First-principles data

Formula; Symmetry; System; Functional; Remark; Result
Σ13 (510)[001] symmetric tilt grain boundary in θ-CuAl2; -; -; r2SCAN; "may include another fault beside the boundary; a lower structure may exist"; "minimum Al-Al distance 2.63 angstrom; closest Al-Cu approach 2.35 angstrom; minimum Cu-Cu distance 2.38 angstrom"
Σ51 (551)[1-10] symmetric tilt grain boundary in CsCl-type RuAl; -; -; r2SCAN; -; "minimum Al-Al distance 2.70 angstrom; closest Al-Ru approach 2.37 angstrom; minimum Ru-Ru distance 2.29 angstrom"
Σ21 (111) twist grain boundary in fcc Al; -; -; r2SCAN; -; minimum Al-Al distance 2.65 angstrom
the Σ21 (541)[-111] symmetric tilt grain boundary in CsCl-type NiAl; -; -; r2SCAN; -; "minimum Al-Al distance 2.62 angstrom; closest Al-Ni approach 2.30 angstrom; minimum Ni-Ni distance 2.51 angstrom"
Σ37 (610)[001] symmetric tilt grain boundary in CsCl-type RhAl; -; -; r2SCAN; -; "minimum Al-Al distance 2.62 angstrom; closest Al-Rh approach 2.45 angstrom; minimum Rh-Rh distance 2.59 angstrom"
Al substituting for Sc at the Σ11 (113)[1-10] symmetric tilt grain boundary in L12 Al3Sc; -; areal solute density 0.9 atoms/nm²; r2SCAN; -; "minimum Al-Al distance 2.74 angstrom; closest Al-Sc approach 2.80 angstrom; Bader partial charge on the Al solute -0.06 e; increase in normal expansion over the pure, solute-free grain boundary -0.05 angstrom"
the Σ33 (225)[1-10] symmetric tilt grain boundary in CsCl-type IrAl; -; -; r2SCAN; -; "minimum Al-Al distance 2.66 angstrom; closest Al-Ir approach 2.40 angstrom; minimum Ir-Ir distance 2.58 angstrom"
the Σ3 (10-10) twin boundary in corundum Al2O3; -; -; r2SCAN; -; "shortest Al-Al distance 2.64 angstrom; minimum Al–O interatomic distance 1.77 angstrom; shortest O-O distance 2.49 angstrom"
δ-Ni2Al3; #164; -; rev-vdW-DF2; -; "minimum Al-Al distance 2.736 angstrom; d_min(Al-Ni) 2.432 angstrom; minimum Ni-Ni distance 2.735 angstrom"
WAl5; #182; -; rev-vdW-DF2; -; "minimum Al-Al distance 2.746 angstrom; d_min(Al-W) 2.746 angstrom"
MoAl3; C2/m; -; rev-vdW-DF2; -; "minimum Al-Al distance 2.635 angstrom; d_min(Al-Mo) 2.571 angstrom"
Zr5Al3; #140; -; rev-vdW-DF2; -; "minimum Al-Al distance 2.685 angstrom; d_min(Al-Zr) 2.879 angstrom; minimum Zr-Zr distance 2.685 angstrom"